1. shorted capacitor of polar (Pca21) Hf0.5Zr0.5O2 (001) on Ti-ended TiN(111) and under W(110), 8 cation planes thick, ordered alloy, rock-salt TiN and bcc W strained to fit the film, abrupt single-domain model, polarization counted from cubic fluorite, polarized toward the top interface: RPBE on r2SCAN+rVV10 geometries (remark: the same calculation in HSE06 missed its lab check) electron barrier (interface that the polarization points away from) 0.99 eV, electron barrier (interface that the polarization points toward) 1.68 eV, hole barrier (interface that the polarization points away from) 3.19 eV, hole barrier (interface that the polarization points toward) 2.50 eV
2. orthorhombic (Pca2_1) Hf0.5Zr0.5O2(001) ferroelectric capacitor with Ti-terminated TiN(111) electrodes at zero bias, film: 8 cation layers of ordered alloy, electrodes: rock-salt TiN strained to film, model: abrupt and single-domain, P reference: cubic fluorite, top interface: 1/2 O added per outermost cation, P direction: toward top: spin-polarized r2SCAN+rVV10 on geometries relaxed without spin (remark: the same calculation in HSE06 missed its lab check) electron barrier (interface that the polarization points away from) 0.85 eV, electron barrier (interface that the polarization points toward) 0.44 eV, hole barrier (interface that the polarization points away from) 3.76 eV, hole barrier (interface that the polarization points toward) 4.17 eV
3. zero-bias MIM junction of FE ZrO2(001) (Pca2_1) with Cu(111) on both sides, 8-cation-layer monodomain film, abrupt interfaces, face-centered cubic copper strained to match, cubic fluorite as the polarization reference: PBEsol with a finer k-mesh on r2SCAN+rVV10 geometries (remark: the same calculation in HSE06 missed its lab check) electron barrier (interface that the polarization points away from) 1.68 eV, electron barrier (interface that the polarization points toward) 1.97 eV, hole barrier (interface that the polarization points away from) 2.16 eV, hole barrier (interface that the polarization points toward) 1.87 eV
4. a shorted capacitor of tetragonal (P4mm) BaTiO3 (001) between RuO2-ended SrRuO3(001) electrodes, 17 cation planes thick, ending in BaO, at -3% biaxial strain, cubic perovskite SrRuO3 strained to fit the film, abrupt single-domain model: r2SCAN+rVV10 (remark: the same calculation in HSE06 missed its lab check; sensitive to the k-mesh; sensitive to spin; carriers spilled into the film in r2SCAN+rVV10, so barriers and fields reflect a pinned band edge, not the interface) electron barrier (interface that the polarization points away from) 1.32 eV, electron barrier (interface that the polarization points toward) -0.12 eV, hole barrier (interface that the polarization points away from) 0.97 eV, hole barrier (interface that the polarization points toward) 2.41 eV
5. orthorhombic (Pca2_1) Hf0.5Zr0.5O2(111) ferroelectric capacitor with Mo-terminated MoN(0001) electrodes at zero bias, 6 cation layers, ordered cation arrangement, NiAs-type MoN pseudomorphic to the film, single ferroelectric domain, abrupt junctions, P relative to centrosymmetric cubic fluorite: r2SCAN+rVV10 (remark: the same calculation in HSE06 missed its lab check; the electrode is strained by up to 5.4%) electron barrier (interface that the polarization points away from) 1.42 eV, electron barrier (interface that the polarization points toward) 1.15 eV, hole barrier (interface that the polarization points away from) 3.17 eV, hole barrier (interface that the polarization points toward) 3.43 eV
6. shorted AlN thin-film capacitor (wurtzite structure, (0001) orientation) with MoN(0001) electrodes terminated by molybdenum, 8 cation layers, NiAs-type MoN pseudomorphic to the film, single ferroelectric domain, abrupt junctions: RPBE on r2SCAN+rVV10 geometries (remark: the same calculation in HSE06 missed its lab check) electron barrier (interface that the polarization points away from) 2.07 eV, electron barrier (interface that the polarization points toward) 2.72 eV, hole barrier (interface that the polarization points away from) 2.28 eV, hole barrier (interface that the polarization points toward) 1.63 eV
7. a shorted capacitor of polar (Pca21) ZrO2 (001) between Pt(111) electrodes, 8 cation planes thick, fcc Pt strained to fit the film, abrupt single-domain model, polarization counted from cubic fluorite: PBEsol in Quantum ESPRESSO on r2SCAN+rVV10 geometries (remark: the same calculation in HSE06 missed its lab check; the electrode is strained by up to 5.3%; an electrode reconstructed) electron barrier (interface that the polarization points away from) 2.30 eV, electron barrier (interface that the polarization points toward) 2.39 eV, hole barrier (interface that the polarization points away from) 1.53 eV, hole barrier (interface that the polarization points toward) 1.43 eV
8. zero-bias MIM junction of FE Hf0.5Zr0.5O2(111) (Pca2_1) with Ru(0001) on both sides, 8-cation-layer ordered-alloy film, hcp Ru coherently strained to it, single domain, atomically abrupt interfaces, cubic fluorite as the polarization reference: PBEsol with a finer k-mesh on r2SCAN+rVV10 geometries (remark: the same calculation in HSE06 missed its lab check) electron barrier (interface that the polarization points away from) 1.56 eV, electron barrier (interface that the polarization points toward) 1.76 eV, hole barrier (interface that the polarization points away from) 2.46 eV, hole barrier (interface that the polarization points toward) 2.26 eV
9. short-circuited Al(111)/wurtzite Al0.67Sc0.33N(0001)/Al(111) capacitor, 8 cation planes thick, ordered alloy with zigzag chains of the rarer cation, fcc Al strained to fit the film, abrupt single-domain model, with 1/3 N added for each outermost cation at its top interface, polarized away from the top interface: PBEsol with a finer k-mesh on r2SCAN+rVV10 geometries (remark: the same calculation in HSE06 missed its lab check; an electrode reconstructed) electron barrier (interface that the polarization points away from) 0.59 eV, electron barrier (interface that the polarization points toward) 0.84 eV, hole barrier (interface that the polarization points away from) 2.29 eV, hole barrier (interface that the polarization points toward) 2.03 eV
10. tetragonal BaTiO3(001) thin film (space group P4mm) with platinum (001) top and bottom electrodes shorted together, abrupt interfaces, fcc Pt metal strained to match a single-domain, TiO2-terminated film of 17 cation planes, biaxial film strain -3%: r2SCAN+rVV10 (remark: the same calculation in HSE06 missed its lab check; a band edge is near the Fermi level in r2SCAN+rVV10, so carriers may spill into the film) electron barrier (interface that the polarization points away from) 0.64 eV, electron barrier (interface that the polarization points toward) 0.01 eV, hole barrier (interface that the polarization points away from) 1.67 eV, hole barrier (interface that the polarization points toward) 2.29 eV
11. short-circuited Pt(111)/wurtzite AlN(0001)/Pt(111) capacitor, 8 cation layers thick, fcc Pt strained to match the film, abrupt interfaces, single domain: LDA on r2SCAN+rVV10 geometries (remark: the same calculation in HSE06 missed its lab check; an electrode reconstructed) electron barrier (interface that the polarization points away from) 3.09 eV, electron barrier (interface that the polarization points toward) 3.03 eV, hole barrier (interface that the polarization points away from) 1.23 eV, hole barrier (interface that the polarization points toward) 1.29 eV
12. a shorted capacitor of tetragonal (P4mm) PbTiO3 (001) between Pt(001) electrodes, 9 cation planes thick, ending in TiO2, fcc Pt strained to fit the film, abrupt single-domain model: RPBE on r2SCAN+rVV10 geometries (remark: the same calculation in HSE06 missed its lab check; the film is so thin that its interfaces distort its middle; a band edge is near the Fermi level in r2SCAN+rVV10, so carriers may spill into the film) electron barrier (interface that the polarization points away from) 0.61 eV, electron barrier (interface that the polarization points toward) 0.00 eV, hole barrier (interface that the polarization points away from) 1.12 eV, hole barrier (interface that the polarization points toward) 1.74 eV
13. a shorted capacitor of polar (Pca21) HfO2 (001) between V-ended VN(111) electrodes, 8 cation planes thick, rock-salt VN strained to fit the film, abrupt single-domain model, polarization counted from cubic fluorite: HSE06 band edges on the r2SCAN+rVV10 line-up (remark: this method missed its lab check) electron barrier (interface that the polarization points away from) 1.95 eV, electron barrier (interface that the polarization points toward) 2.28 eV, hole barrier (interface that the polarization points away from) 4.22 eV, hole barrier (interface that the polarization points toward) 3.89 eV
14. a shorted capacitor of wurtzite GaN (0001) between Ta-ended TaC(111) electrodes, 8 cation planes thick, rock-salt TaC strained to fit the film, single domain: RPBE on r2SCAN+rVV10 geometries (remark: the same calculation in HSE06 missed its lab check; an interface reacted; a band edge is near the Fermi level in r2SCAN+rVV10, so carriers may spill into the film; in GaN, electron barriers came out too high and hole barriers too low) electron barrier (interface that the polarization points away from) 0.36 eV, electron barrier (interface that the polarization points toward) 0.02 eV, hole barrier (interface that the polarization points away from) 1.66 eV, hole barrier (interface that the polarization points toward) 2.00 eV
15. polar o-phase (Pca21) Hf0.5Zr0.5O2(001) with CoSi2(110) top and bottom contacts shorted together, single-domain ordered alloy with 8 cation layers, abrupt contacts to fluorite-type CoSi2 strained to the film's lattice, zero of polarization at cubic fluorite: RPBE on r2SCAN+rVV10 geometries (remark: the same calculation in HSE06 missed its lab check) electron barrier (interface that the polarization points away from) 1.46 eV, electron barrier (interface that the polarization points toward) 1.57 eV, hole barrier (interface that the polarization points away from) 2.73 eV, hole barrier (interface that the polarization points toward) 2.63 eV
16. a shorted capacitor of wurtzite AlN (0001) between C-ended TiC(111) electrodes, 8 cation planes thick, rock-salt TiC strained to fit the film, abrupt single-domain model: self-consistent HSE06 on r2SCAN+rVV10 geometries (remark: the same calculation in HSE06 missed its lab check; a hybrid is unreliable in the metal) electron barrier (interface that the polarization points away from) 1.63 eV, electron barrier (interface that the polarization points toward) 4.56 eV, hole barrier (interface that the polarization points away from) 4.10 eV, hole barrier (interface that the polarization points toward) 1.18 eV
17. wurtzite-phase Zn0.67Mg0.33O (0001) layer between two grounded N-terminated TaN (111) contacts, 8 cation layers thick, ordered alloy with minority cations in zigzag chains, rock-salt TaN strained to match the film, abrupt interfaces, single domain: r2SCAN+rVV10 (remark: the same calculation in HSE06 missed its lab check; an electrode reconstructed; sensitive to the k-mesh; carriers spilled into the film in r2SCAN+rVV10, so barriers and fields reflect a pinned band edge, not the interface) electron barrier (interface that the polarization points away from) -0.62 eV, electron barrier (interface that the polarization points toward) -0.04 eV, hole barrier (interface that the polarization points away from) 2.77 eV, hole barrier (interface that the polarization points toward) 2.18 eV
18. zero-bias MIM junction of FE HfO2(001) (Pca2_1) with W(110) on both sides, 8 cation layers thick, bcc W strained to match the film, single domain with abrupt interfaces, polarization relative to cubic fluorite: RPBE on r2SCAN+rVV10 geometries (remark: the same calculation in HSE06 missed its lab check) electron barrier (interface that the polarization points away from) 1.80 eV, electron barrier (interface that the polarization points toward) 2.06 eV, hole barrier (interface that the polarization points away from) 2.79 eV, hole barrier (interface that the polarization points toward) 2.53 eV
19. polar o-phase (Pca21) ZrO2(001) with RuAl(110) top and bottom contacts shorted together, 8-cation-layer monodomain film, abrupt interfaces, CsCl-type RuAl electrodes strained to match, cubic fluorite as the polarization reference: HSE06 band edges on the r2SCAN+rVV10 line-up (remark: this method missed its lab check) electron barrier (interface that the polarization points away from) 2.01 eV, electron barrier (interface that the polarization points toward) 2.19 eV, hole barrier (interface that the polarization points away from) 3.54 eV, hole barrier (interface that the polarization points toward) 3.36 eV
20. a shorted capacitor of tetragonal (P4mm) PbZr0.5Ti0.5O3 (001) between Al(001) electrodes, 17 cation planes thick, ending in (Zr,Ti)O2, ordered alloy, fcc Al strained to fit the film, abrupt single-domain model: HSE06 band edges on the r2SCAN+rVV10 line-up (remark: this method missed its lab check; carriers spilled into the film in r2SCAN+rVV10, so barriers and fields reflect a pinned band edge, not the interface) electron barrier (interface that the polarization points away from) 0.03 eV, electron barrier (interface that the polarization points toward) 0.94 eV, hole barrier (interface that the polarization points away from) 3.50 eV, hole barrier (interface that the polarization points toward) 2.59 eV
21. a shorted capacitor of tetragonal (P4mm) PbTiO3 (001) between Ni-ended NiAl(001) electrodes, 17 cation planes thick, ending in PbO, CsCl-type NiAl strained to fit the film, abrupt single-domain model: LDA on r2SCAN+rVV10 geometries (remark: the same calculation in HSE06 missed its lab check; a band edge may be pinned at the Fermi level) electron barrier (interface that the polarization points away from) 0.89 eV, electron barrier (interface that the polarization points toward) 0.23 eV, hole barrier (interface that the polarization points away from) 0.73 eV, hole barrier (interface that the polarization points toward) 1.38 eV
22. zero-bias MIM junction of FE Hf0.5Zr0.5O2(001) (Pca2_1) with Mo(110) on both sides, thickness: 8 cation planes, alloy: ordered, electrodes: bcc Mo strained to the film, model: abrupt, single-domain, P reference: cubic fluorite, top interface: 100% La on the outermost cation sites and 1/2 O removed per site, P direction: bottom to top: RPBE on r2SCAN+rVV10 geometries (remark: the same calculation in HSE06 missed its lab check) electron barrier (interface that the polarization points away from) 1.40 eV, electron barrier (interface that the polarization points toward) 1.34 eV, hole barrier (interface that the polarization points away from) 2.74 eV, hole barrier (interface that the polarization points toward) 2.79 eV
23. a shorted capacitor of wurtzite AlN (0001) between Ti-ended TiB2(0001) electrodes, 8 cation planes thick, AlB2-type TiB2 strained to fit the film, abrupt single-domain model: HSE06 band edges on the r2SCAN+rVV10 line-up (remark: this method missed its lab check) electron barrier (interface that the polarization points away from) 0.80 eV, electron barrier (interface that the polarization points toward) 2.75 eV, hole barrier (interface that the polarization points away from) 4.92 eV, hole barrier (interface that the polarization points toward) 2.97 eV
24. shorted MIM structure of (001)-oriented P4mm BaTiO3 with (110)-oriented, oxygen-terminated RuO2 plates, 11 cation planes thick, ending in BaO, rutile RuO2 strained to fit the film, single domain: HSE06 band edges on the r2SCAN+rVV10 line-up (remark: this method missed its lab check; an interface reacted; sensitive to spin) electron barrier (interface that the polarization points away from) 1.22 eV, electron barrier (interface that the polarization points toward) 1.18 eV, hole barrier (interface that the polarization points away from) 2.09 eV, hole barrier (interface that the polarization points toward) 2.13 eV
25. short-circuited V(001)/wurtzite Al0.67Sc0.33N(0001)/V(001) capacitor, 8 cation planes thick, ordered alloy with zigzag chains of the rarer cation, bcc V strained to fit the film, single domain: PBEsol on r2SCAN+rVV10 geometries (remark: the same calculation in HSE06 missed its lab check; the electrode is strained by up to 5.4%; an interface reacted; a band edge is near the Fermi level in r2SCAN+rVV10, so carriers may spill into the film) electron barrier (interface that the polarization points away from) 0.82 eV, electron barrier (interface that the polarization points toward) 0.09 eV, hole barrier (interface that the polarization points away from) 1.81 eV, hole barrier (interface that the polarization points toward) 2.54 eV
26. short-circuited Pt(111)/wurtzite Al0.67Sc0.33N(0001)/Pt(111) capacitor, 6 cation layers thick, ordered alloy with minority cations in zigzag chains, fcc Pt strained to match the film, abrupt interfaces, single domain: PBEsol with a finer k-mesh on r2SCAN+rVV10 geometries (remark: the same calculation in HSE06 missed its lab check; the film is so thin that its interfaces distort its middle) electron barrier (interface that the polarization points away from) 1.65 eV, electron barrier (interface that the polarization points toward) 1.85 eV, hole barrier (interface that the polarization points away from) 1.21 eV, hole barrier (interface that the polarization points toward) 1.02 eV
27. ferroelectric orthorhombic (Pca2_1) HfO2(001) sandwiched between short-circuited Si-terminated CoSi2(001) electrodes, 8 cation layers thick, fluorite-type CoSi2 strained to match the film, abrupt interfaces, single domain, polarization relative to cubic fluorite: PBEsol on r2SCAN+rVV10 geometries (remark: the same calculation in HSE06 missed its lab check; the electrode is strained by up to 5.6%) electron barrier (interface that the polarization points away from) 1.61 eV, electron barrier (interface that the polarization points toward) 1.52 eV, hole barrier (interface that the polarization points away from) 2.75 eV, hole barrier (interface that the polarization points toward) 2.83 eV
28. short-circuited capacitor of tetragonal P4mm KNbO3(001) with Ir-terminated IrAl(001) electrodes, 17 cation layers, KO-terminated, CsCl-type IrAl strained to match the film, abrupt interfaces, single domain: PBEsol on r2SCAN+rVV10 geometries (remark: the same calculation in HSE06 missed its lab check; the electrode is strained by up to 6.1%; sensitive to the k-mesh; carriers spilled into the film in r2SCAN+rVV10, so barriers and fields reflect a pinned band edge, not the interface) electron barrier (interface that the polarization points away from) 0.36 eV, electron barrier (interface that the polarization points toward) -0.33 eV, hole barrier (interface that the polarization points away from) 1.19 eV, hole barrier (interface that the polarization points toward) 1.87 eV
29. slab of hexagonal wurtzite Al0.67Sc0.33N(0001) in contact on both sides with the (0001) surface of short-circuited titanium electrodes, thickness: 8 cation planes, alloy ordering: zigzag chains of the minority cation, electrodes: hcp Ti strained to the film, domain state: single: LDA on r2SCAN+rVV10 geometries (remark: the same calculation in HSE06 missed its lab check; an electrode reconstructed; an interface reacted) electron barrier (interface that the polarization points away from) 0.60 eV, electron barrier (interface that the polarization points toward) 0.80 eV, hole barrier (interface that the polarization points away from) 2.11 eV, hole barrier (interface that the polarization points toward) 1.91 eV
30. zero-bias MIM junction of FE Hf0.5Zr0.5O2(001) (Pca2_1) with W(110) on both sides, abrupt-interface single-domain slab with 8 cation planes, ordered cation arrangement, +2% equibiaxial strain, film lattice imposed in plane on bcc W, zero of polarization at cubic fluorite: PBEsol on r2SCAN+rVV10 geometries (remark: the same calculation in HSE06 missed its lab check) electron barrier (interface that the polarization points away from) 1.28 eV, electron barrier (interface that the polarization points toward) 1.60 eV, hole barrier (interface that the polarization points away from) 2.71 eV, hole barrier (interface that the polarization points toward) 2.39 eV
31. short-circuited Mo(110)/wurtzite Al0.67Sc0.33N(0001)/Mo(110) capacitor, 8 cation planes thick, ordered alloy with zigzag chains of the rarer cation, bcc Mo strained to fit the film, abrupt single-domain model, with 2/3 N added for each outermost cation at its top interface, polarized toward the top interface: PBEsol on r2SCAN+rVV10 geometries (remark: the same calculation in HSE06 missed its lab check) electron barrier (interface that the polarization points away from) 0.83 eV, electron barrier (interface that the polarization points toward) 1.36 eV, hole barrier (interface that the polarization points away from) 2.04 eV, hole barrier (interface that the polarization points toward) 1.52 eV
32. a shorted capacitor of wurtzite AlN (0001) between MoO2-ended SrMoO3(001) electrodes, 8 cation planes thick, cubic perovskite SrMoO3 strained to fit the film, single domain: PBEsol with a finer k-mesh on r2SCAN+rVV10 geometries (remark: the same calculation in HSE06 missed its lab check; an electrode reconstructed; an interface reacted; sensitive to spin) electron barrier (interface that the polarization points away from) 3.04 eV, electron barrier (interface that the polarization points toward) 1.86 eV, hole barrier (interface that the polarization points away from) 1.14 eV, hole barrier (interface that the polarization points toward) 2.33 eV